{"formula": "HfZr2C3", "sg": "P-3m1", "xc": "r²SCAN", "ρλ figure of merit along the worst transport axis [×10⁻¹⁶ Ω m²]": 31.2}
{"formula": "Mg6PdBi2", "sg": "P-62m", "xc": "r²SCAN", "ρλ figure of merit along the worst transport axis [×10⁻¹⁶ Ω m²]": 22.8}
{"formula": "Ag1 B2 K1 Pt6", "sg": "P6/mmm", "xc": "r²SCAN", "ρλ figure of merit along the worst transport axis [×10⁻¹⁶ Ω m²]": 14.2}
{"formula": "Co1 Hf6 Zn2", "sg": "P-62m", "xc": "r²SCAN", "ρλ figure of merit along the worst transport axis [×10⁻¹⁶ Ω m²]": 22.0, "spin polarisation of the current [%]": 12}
{"formula": "B12 Ba7 Ir12", "sg": "R-3m", "xc": "r²SCAN", "ρλ figure of merit along the worst transport axis [×10⁻¹⁶ Ω m²]": 62.5, "spin polarisation of the current [%]": -7}
{"formula": "Au3 Ca1 Ga4", "sg": "P4/mmm", "xc": "r²SCAN", "ρλ figure of merit along the worst transport axis [×10⁻¹⁶ Ω m²]": 19.0}
{"formula": "Nb2 Ni1 Se5", "sg": "Cmcm", "xc": "r²SCAN+rVV10", "ρλ figure of merit along the worst transport axis [×10⁻¹⁶ Ω m²]": 934}
{"formula": "O9 Sr2 Ta5", "sg": "P4/mmm", "xc": "r²SCAN", "ρλ figure of merit along the worst transport axis [×10⁻¹⁶ Ω m²]": 212}
{"formula": "Fe1 Ni1 Pt1 Rh2", "sg": "P2_1/m", "xc": "r²SCAN", "ρλ figure of merit along the worst transport axis [×10⁻¹⁶ Ω m²]": 22.5}
{"formula": "FePd12Ag3", "sg": "P4/mmm", "xc": "r²SCAN", "ρλ figure of merit along the worst transport axis [×10⁻¹⁶ Ω m²]": 10.8, "spin polarisation of the current [%]": 42}
{"formula": "Ga2 Sr2 Zn15", "sg": "R-3m", "xc": "r²SCAN", "ρλ figure of merit along the worst transport axis [×10⁻¹⁶ Ω m²]": 23.2}
{"formula": "Ir5 Ru3", "sg": "I-4m2", "xc": "r²SCAN", "ρλ figure of merit along the worst transport axis [×10⁻¹⁶ Ω m²]": 5.81}
{"formula": "Al12 Pd7 Y2", "sg": "P-6", "xc": "r²SCAN", "ρλ figure of merit along the worst transport axis [×10⁻¹⁶ Ω m²]": 65.2}
{"formula": "Hf2TaB6", "sg": "P6/mmm", "xc": "r²SCAN", "ρλ figure of merit along the worst transport axis [×10⁻¹⁶ Ω m²]": 10.2}
{"formula": "S18 Sb11", "sg": "P1", "xc": "r²SCAN+rVV10", "ρλ figure of merit along the worst transport axis [×10⁻¹⁶ Ω m²]": 981}
{"formula": "Ca2 In5 Mg1", "sg": "I4/mmm", "xc": "r²SCAN", "ρλ figure of merit along the worst transport axis [×10⁻¹⁶ Ω m²]": 14.6}
{"formula": "LaMnC2", "sg": "Amm2", "xc": "r²SCAN", "ρλ figure of merit along the worst transport axis [×10⁻¹⁶ Ω m²]": 58.8, "spin polarisation of the current [%]": -19}
{"formula": "Al3 Cu1 Mn2", "sg": "P4/mmm", "xc": "r²SCAN", "ρλ figure of merit along the worst transport axis [×10⁻¹⁶ Ω m²]": 17.0}
{"formula": "Ba1 Cu2 In1 Se4", "sg": "I-42m", "xc": "r²SCAN+rVV10", "ρλ figure of merit along the worst transport axis [×10⁻¹⁶ Ω m²]": 97.8}
{"formula": "B20 Na3", "sg": "Cmmm", "xc": "r²SCAN", "ρλ figure of merit along the worst transport axis [×10⁻¹⁶ Ω m²]": 62.2}
{"formula": "ordered Sr0.75Ca0.25FeO3", "sg": "P4/mmm", "xc": "r²SCAN+U", "ρλ figure of merit along the worst transport axis [×10⁻¹⁶ Ω m²]": 31.1, "spin polarisation of the current [%]": 100}
{"formula": "Ca1 Ga3 Pd2", "sg": "P6/mmm", "xc": "r²SCAN", "ρλ figure of merit along the worst transport axis [×10⁻¹⁶ Ω m²]": 22.0}
{"formula": "B6 Ce1 Mn2", "sg": "Immm", "xc": "r²SCAN", "ρλ figure of merit along the worst transport axis [×10⁻¹⁶ Ω m²]": 30.5}
{"formula": "Mn2Fe4Ga2C", "sg": "P4/mmm", "xc": "r²SCAN", "ρλ figure of merit along the worst transport axis [×10⁻¹⁶ Ω m²]": 13.7, "spin polarisation of the current [%]": 47}
{"formula": "Hf3 Rh4", "sg": "R-3", "xc": "r²SCAN", "ρλ figure of merit along the worst transport axis [×10⁻¹⁶ Ω m²]": 22.5}
{"formula": "Sc4Ru3Au", "sg": "P4/mmm", "xc": "r²SCAN", "ρλ figure of merit along the worst transport axis [×10⁻¹⁶ Ω m²]": 16.6}
{"formula": "Ca1 Pt3 Si2", "sg": "C2/m", "xc": "r²SCAN", "ρλ figure of merit along the worst transport axis [×10⁻¹⁶ Ω m²]": 37.7}
{"formula": "anti-PbO-type CoSe", "xc": "r²SCAN+rVV10", "ρλ figure of merit along the worst transport axis [×10⁻¹⁶ Ω m²]": 38.6}
{"formula": "Na2ZnSn3", "sg": "Cm", "xc": "r²SCAN", "ρλ figure of merit along the worst transport axis [×10⁻¹⁶ Ω m²]": 78.8}
{"formula": "Ca1 Rh6 Zn5", "sg": "Immm", "xc": "r²SCAN", "ρλ figure of merit along the worst transport axis [×10⁻¹⁶ Ω m²]": 11.8}
{"formula": "Co1 Hf2 Mo1", "sg": "P4/mmm", "xc": "r²SCAN", "ρλ figure of merit along the worst transport axis [×10⁻¹⁶ Ω m²]": 13.6}
{"formula": "Mg8In2Sn", "sg": "C2/m", "xc": "r²SCAN", "ρλ figure of merit along the worst transport axis [×10⁻¹⁶ Ω m²]": 12.3}